Calculated properties

Compound; Space group; System; Functional; Remark; Result; lab value
RbKLa2Mg4O8; I4/mmm; -; GGA-PBEsol; -; "density 4.374 g/cm³; mean distance to the nearest neighbour 2.202 Å; lattice constant a 5.716 Å; lattice constant c 14.58 Å; mean distance from K to its 8 nearest neighbours 2.936 Å; mean distance from Rb to its 8 nearest neighbours 2.945 Å"; -
CuPt-ordered InP0.5As0.5; -; (11-20) surface, film thickness 4.2 Å; PBE0@PBE; -; ionization potential 5.9 eV; -
GeHfO4; Cmmm; (100) surface, film thickness 6.6 Å; GGA-PBE; -; surface energy 0.6 J/m²; -
scheelite-type ZrGeO4; -; (001) surface, film thickness 7.9 Å; GGA-PBEsol; -; ionization potential 7.5 eV; -
akimotoite (MgSiO3); R-3; (0001) surface, 13.7 Å film; GGA-PBE; -; electron affinity 1.1 eV; -
Ta3NbSe8; -; sheet; GGA-PBEsol; -; density of states within about 0.4 eV of the Fermi level 0.634 states/eV per atom; -
zinc-blende CdS; -; -; HSE06@PBE; -; calculated band gap 2.0 eV; band gap = 2.4 eV (sphalerite)
SnCuO2; P4mm; nanosheet, 1-layer; DFT-LDA; doubtful; work function 5.1 eV; -
SnPtS4; C2/m; sheet, 2 layers; vdW-DF; -; cleavage energy 0.3 J/m²; -
SiC; Pmma; (100) surface, 9.0 Å film; r²SCAN; -; electron affinity 4.1 eV; SiC (4H, P63mc): electron affinity = 3.7 eV
LiBC; P63/mmc; -; GGA-PBE; -; volume 8 Å³ per atom; -
fluorite-type CoSi2; Fm-3m; (110) surface, film thickness 7.5 Å; GGA-PBE; -; density of states within about 0.2 eV of the Fermi level 0.631 states/eV per atom; -
CaMgGe2Si2; R3m; neutral C in an interstitial position, supercell of 24 atoms; GGA-PBEsol; -; density of states within about 0.4 eV of the Fermi level 0.183 states/eV per atom; -
ZnGeN2; R3m; (11-20) surface, 6.4 Å film; GGA-PBE; -; "mean distance to the nearest neighbour 1.856 Å; distance between the film's outermost nuclei 5.375 Å; shortest distance between two atoms 1.760 Å"; -
Ga2AsSb; P3m1; neutral Ga-on-As antisite, 36-atom cell, from the pure elements; AM05; doubtful: it includes the strain energy of another functional's geometry; defect formation energy 1.4 eV; -
CSi7; P-4m2; P dopant on a C site, on 1 of 4 sublattice sites; r²SCAN; -; density of states within about 0.4 eV of the Fermi level 0.101 states/eV per atom; -
Tl2O3; R-3c; neutral Tl vacancy, 30-atom cell; GGA-PBE; doubtful: the moment doesn't fit the electron count, so bands are partly filled on this k-mesh; "net spin moment of the cell 3.125 μB; largest spin moment on one atom 0.514 μB"; -
ZrO2; P42/nmc; (100) surface, 10.7 Å film; HSE06@PBE; -; calculated smallest direct gap 5.412 eV; ZrO2 (tetragonal, P42/nmc): smallest direct gap = 5.87 eV (film, nanostructure, 5 nm layers in Al2O3 nanolaminate, Al2O3 absorption subtracted, optical transmission and reflection)
ordered Mg0.5Hg0.5I2; P21/m; -; PBE+D3; doubtful: it includes the strain energy of another functional's geometry; energy of formation -0.9 eV per atom; -
PdTeSe; P3m1; -; GGA-PBE; -; "lattice constant a 3.956 Å; lattice constant c 5.017 Å; density 7.641 g/cm³; mean distance to the nearest neighbour 2.634 Å; shortest distance between two atoms 2.609 Å"; -
In6P3As2Sb; P-4m2; neutral In self-interstitial, relative to the pure elements, supercell of 24 atoms; DFT-LDA; doubtful: it includes the strain energy of another functional's geometry; defect formation energy 1.9 eV; -
BaSrZrTiO6; Pmm2; -; GGA-PBE; -; volume 14 Å³ per atom; -
PdSe2; Pa-3; (001) surface, film thickness 9.4 Å; r²SCAN; doubtful; density of states within about 0.2 eV of the Fermi level 0.385 states/eV per atom; -
GaAl6P7; Cm; Cd dopant on an Al site (site 3 of 6), on 1 of 18 sublattice sites; r²SCAN; -; "calculated widest gap near the Fermi level 1.829 eV; calculated gap between filled and empty levels 0.000 eV"; -
Ga3AsP2O12; C2; -; GGA-PBEsol; -; bulk modulus 36 GPa; -
Nb3CN2; P-6m2; neutral vacancy on the C sublattice, relative to the pure elements, supercell of 24 atoms; r2SCAN+D3(BJ); -; defect formation energy 2.2 eV; -
Ni3Cu3Al2; R-3m; -; r2SCAN+rVV10; -; density of states within about 0.2 eV of the Fermi level 0.506 states/eV per atom; -
Na2LiGaAs2; Cmce; (110) surface, film thickness 13.9 Å; GGA-PBE; -; "mean distance to the nearest neighbour 2.694 Å; distance between the film's outermost nuclei 12.21 Å; shortest distance between two atoms 2.373 Å"; -
rock-salt BaTe; -; neutral H in an interstitial position, supercell of 32 atoms, under tellurium-rich conditions; GGA-PBE; doubtful: it includes the strain energy of another functional's geometry; defect formation energy 1.5 eV; -
delafossite PtCoO2; -; neutral Pt-on-Co antisite defect, supercell of 28 atoms; GGA-PBE; doubtful; density of states within about 0.4 eV of the Fermi level 0.309 states/eV per atom; -
KMgP; Cmme; Ba substituting for K, under -4.5% of biaxial strain in the (110) plane (on the ordered crystal's own axes), 1 in 8; SevenNet-l3i5+D3(BJ) (machine-learned potential); -; substitution energy -0.7 eV; -
alpha-quartz SiO2; -; -; PW91; doubtful: it includes the strain energy of another functional's geometry; energy of formation -2.8 eV per atom; formation enthalpy = -910.9 kJ/mol (low quartz (α-quartz), 298 K)